1. I6KNa2Y [R3, no. 146]: r2SCAN+rVV10 elastic shear modulus 6 GPa, Young's modulus E 15 GPa
2. Al6FeRh5 [Immm, no. 71]: r2SCAN elastic shear modulus 126 GPa, Young's modulus E 313 GPa
3. K2Mg3H8 [C2/m]: r2SCAN elastic shear modulus 14 GPa, Young's modulus E 37 GPa
4. Mo2NbO6 [P42/mnm, no. 136]: r2SCAN elastic shear modulus 91 GPa, Young's modulus E 240 GPa
5. Ag2GaBO4 [I-4]: r2SCAN elastic shear modulus 34 GPa, Young's modulus E 94 GPa
6. CaSnZn [P63mc, no. 186]: r2SCAN elastic shear modulus 41 GPa, Young's modulus E 98 GPa
7. GaNTi3 [Cmcm, no. 63]: r2SCAN elastic shear modulus 114 GPa, Young's modulus E 278 GPa
8. NaO9P3Sr [P-1, no. 2]: r2SCAN+rVV10 elastic shear modulus 29 GPa, Young's modulus E 76 GPa
9. rutile ZnF2 [P42/mnm]: r2SCAN elastic shear modulus 38 GPa, Young's modulus E 102 GPa [experimental value: shear modulus = 39.33 GPa (rutile, 298 K, Hill average of single-crystal constants, ultrasonic pulse)]
10. hexagonal ZrP [P63/mmc]: r2SCAN elastic shear modulus 86 GPa, Young's modulus E 214 GPa
11. HZO [I41md, no. 109], non-spin-polarized: r2SCAN elastic shear modulus 103 GPa, Young's modulus E 268 GPa
12. F8SrY2 [C2/m, no. 12]: r2SCAN elastic shear modulus 27 GPa, Young's modulus E 73 GPa
13. zincblende magnesium telluride: r2SCAN+rVV10 elastic shear modulus 13 GPa, Young's modulus E 36 GPa
14. As4Cu6Sr [P-6m2, no. 187]: r2SCAN elastic shear modulus 23 GPa, Young's modulus E 64 GPa
15. KPt2S3 [R-3m]: r2SCAN elastic shear modulus 17 GPa, Young's modulus E 45 GPa
16. Ba2O9V3 [P21, no. 4]: r2SCAN+U elastic shear modulus 31 GPa, Young's modulus E 77 GPa